Compound	System	Method	Remark	Onset of the O K-edge absorption (where the cross-section reaches 0.25 Mb) [eV]	Centroid of the O K-edge absorption (over 528 to 548 eV) [eV]	Peak energy of the O K-edge absorption (1st of 4 peaks) [eV]	Peak energy of the O K-edge absorption (2nd of 4 peaks) [eV]	Peak energy of the O K-edge absorption (3rd of 4 peaks) [eV]	Peak energy of the O K-edge absorption (4th of 4 peaks) [eV]
InGaZnO₄ (amorphous)	O atom (neighbours Ga at 1.84 Å (which has 4 O), Zn at 1.91 Å (4 O), Zn at 2.24 Å (4 O), In at 2.27 Å (5 O)), pristine, quenched model 2, 1 eV broadening, energies calibrated against the measured ZnO peak	r2SCAN with half a core hole	such values missed their lab check; a learned potential made the glass	532.28	538.73	534.3	536.1	538.5	544.0